Computed values

Na₂GeS₃ (space group #36) / DFT (PBE) / hole effective mass mh* harmonically averaged over directions 1.405 m_0